First-principles data

We ran r2SCAN meta-GGA on MoAs2 (space group C2/m) and found that its ⟨dNN⟩ (Mo site, 11-fold coordination) is 2.802 angstrom.